Calculated properties

Task: estimate the r2SCAN result for Al3Pd2NiSc3 (P-62m).
Answer: bulk modulus B_0 117 GPa

Task: estimate the r²SCAN+rVV10 result for Pb2Ge5O12 (R-3).
Answer: bulk modulus B_0 51 GPa

Q: What does r²SCAN+U give for monoclinic V2MnO6?
A: The bulk modulus B_0 is 80 GPa.

Q: What does r2SCAN give for Rb2O2 (Pnma)?
A: The bulk modulus B_0 is 30 GPa.

Task: estimate the r2SCAN result for MoPtSi (Pnma).
Answer: bulk modulus B_0 248 GPa

Q: What does r2SCAN give for TiSrAs2O6 (R-3)?
A: The bulk modulus B_0 is 83 GPa.

Q: What does r2SCAN give for EuB6 (Pm-3m)?
A: The bulk modulus B_0 is 158 GPa.
In the lab, it shows a bulk modulus of 167 GPa (single crystal, 200 K, ultrasonic).

Q: What does r²SCAN+rVV10 give for HgAgLaAs2 (P3m1)?
A: The bulk modulus B_0 is 73 GPa.

Task: estimate the r2SCAN result for GdRh2S (P4mm).
Answer: bulk modulus B_0 127 GPa

Task: estimate the r2SCAN result for Be3CrSc2 (R-3m).
Answer: bulk modulus B_0 85 GPa

Q: What does r2SCAN give for Co2CrMo3B4 (C2)?
A: The bulk modulus B_0 is 286 GPa.

Q: What does r2SCAN give for AlCuMg (Cmcm)?
A: The bulk modulus B_0 is 91 GPa.

Q: What does r2SCAN give for CrVSb4 (P4/nbm)?
A: The bulk modulus B_0 is 55 GPa.

Q: What does r²SCAN+rVV10 give for Li2TeO4 (Imma)?
A: The bulk modulus B_0 is 79 GPa.

Task: estimate the PBE result for BeTaB (Pnma).
Answer: bulk modulus B_0 231 GPa

Task: estimate the r2SCAN result for PdRhZr2 (P4/mmm).
Answer: bulk modulus B_0 161 GPa

Task: estimate the r2SCAN result for C15 Al2Yb.
Answer: bulk modulus B_0 71 GPa
Experiment gives Al2Yb (Fd-3m) a bulk modulus of 47.5 GPa (approximate value).

Task: estimate the r2SCAN result for PtNiGd2 (Amm2).
Answer: bulk modulus B_0 92 GPa

Task: estimate the r2SCAN result for Nb2MgO4 (Pnnm).
Answer: bulk modulus B_0 178 GPa

Q: What does r2SCAN give for InCu4Sc (F-43m)?
A: The bulk modulus B_0 is 128 GPa.

Q: What does PBE give for Be12Cu5Y2 (R3m)?
A: The bulk modulus B_0 is 113 GPa.

Q: What does r2SCAN give for BeF2 (I-43m)?
A: The bulk modulus B_0 is 8 GPa.
In the lab, BeF2 (amorphous) shows a bulk modulus of 19 GPa (adiabatic).

Task: estimate the r²SCAN+rVV10 result for In2Po2Te (R3m).
Answer: bulk modulus B_0 29 GPa

Q: What does r2SCAN give for ThRh2Si2 (I4/mmm)?
A: The bulk modulus B_0 is 177 GPa.